Within r2SCAN+rVV10, an unsupported (001) nanosheet comprising 6 cationic layers of m-ZrO2 (P21/c) (NH substituted for O on both faces, 2 per face per 27 Å² cell) (remark: not checked against measurements) is found to have a layer-resolved ECoN averaged over both slab faces, cation layer 1 from the surface of 4.9, a layer-resolved ECoN averaged over both slab faces, cation layer 2 from the surface of 6.5 and a layer-resolved ECoN averaged over both slab faces, cation layer 3 from the surface of 6.6.
an unsupported (100) nanosheet comprising 6 cationic layers of orthorhombic Pbcn-Hf0.5Zr0.5O2 (indexed with a = 4.9 Å, b = 5.7 Å, c = 5.2 Å, alternating Hf/Zr planes, +3% in-plane biaxial strain, unpassivated) was studied in r2SCAN+rVV10 (remark: not checked against measurements), where its layer-resolved ECoN averaged over both slab faces, cation layer 1 from the surface equals 4.5, its layer-resolved ECoN averaged over both slab faces, cation layer 2 from the surface equals 5.9 and its layer-resolved ECoN averaged over both slab faces, cation layer 3 from the surface equals 5.9.
an unsupported (111) nanosheet comprising 5 cationic layers of m-HfO2 (P21/c) (bare surfaces) was studied in r2SCAN+rVV10 (remark: not checked against measurements), where its layer-resolved ECoN averaged over both slab faces, cation layer 1 from the surface equals 5.6, its layer-resolved ECoN averaged over both slab faces, cation layer 2 from the surface equals 6.7 and its layer-resolved ECoN averaged over both slab faces, cation layer 3 from the surface equals 6.7.
Within r2SCAN+rVV10, a free-standing (0001) film of 4 cation layers cut from hexagonal (P-3m1) La2O3 (Miller indices referred to a 3.9 × 3.9 × 6.1 Å cell, 2×2 surface cell, 5 H2O adsorbed per 53 Å² cell on each surface) (remark: not checked against measurements; the film left that phase as it relaxed, and what it became depends on the search; the phase may yet survive in DFT) is found to have a layer-resolved ECoN averaged over both slab faces, cation layer 1 from the surface of 6.8 and a layer-resolved ECoN averaged over both slab faces, cation layer 2 from the surface of 6.5.
Within r2SCAN+rVV10, a free-standing (-201) nanosheet of β-Ga2O3 (C2/m) containing 6 layers of cations (indexed on a 12.2 × 3.0 × 5.8 Å cell, 2×1 cell, with 2 × (O replaced by 2 F) on each face per 45 Å² cell) (remark: not checked against measurements) is found to have a layer-resolved ECoN averaged over both slab faces, cation layer 1 from the surface of 5.3, a layer-resolved ECoN averaged over both slab faces, cation layer 2 from the surface of 4.8 and a layer-resolved ECoN averaged over both slab faces, cation layer 3 from the surface of 4.9.
Within r2SCAN+rVV10, a freestanding (101)-oriented rutile TiO2 (P42/mnm) film 6 cation layers thick (2×1 slab model with a 50 Å² cross section, 2 HF added to each of its two faces) (remark: not checked against measurements) is found to have a layer-resolved ECoN averaged over both slab faces, cation layer 1 from the surface of 4.6, a layer-resolved ECoN averaged over both slab faces, cation layer 2 from the surface of 5.7 and a layer-resolved ECoN averaged over both slab faces, cation layer 3 from the surface of 5.9.